- Pt2Si (P-62m), (10-10) surface, 16.9 Å film: r2SCAN surface energy 1.58 J/m²
- Cu3Sn, (0001) slab, roughly 9 Å in thickness, outermost Sn sites occupied by Rh: LDA (remark: doubtful) density of states within about 0.2 eV of the Fermi level 0.354 states/eV per atom